Simulation summary

At the DFT-PBEsol level, atomic site-swapping disorder in Ni3Si (Pm-3m, #221) (chemical long-range order 0.74 (1 ordered, 0 random), spin-polarized from a ferromagnetic start) shows a root-mean-square displacement of atoms from their ideal lattice positions of 0.11 Å and a maximum principal strain relative to the perfect crystal at equal volume, in any cell, ±2 percentage points of 0.8 %. At the DFT-PBEsol level, Mg randomly substituted for Al in IrAl (Pm-3m, #221) (6.1 defects per 100 lattice sites, i.e. 12% of the Al sublattice) shows a root-mean-square displacement of atoms from their ideal lattice positions of 0.03 Å and a maximum principal strain relative to the perfect crystal at equal volume, in any cell, ±2 percentage points of 0.1 %. At the DFT-PBEsol level, Ru randomly substituted for Mo in Mo (Im-3m, #229) (concentration of 3.0 per 100 host sites) shows a root-mean-square displacement of atoms from their ideal lattice positions of 0.02 Å and a maximum principal strain relative to the perfect crystal at equal volume, in any cell, ±2 percentage points of 0.2 %. According to DFT-PBEsol, C randomly substituted for Ni in Ni2Al3 (P-3m1, #164) (6.0 defects per 100 lattice sites, i.e. 15% of the Ni sublattice) (remark: many defects may have changed form on relaxing; a cell changed shape, which a film might not allow) has a root-mean-square displacement of atoms from their ideal lattice positions of 0.29 Å and a maximum principal strain relative to the perfect crystal at equal volume, in any cell, ±2 percentage points of 3.7 %.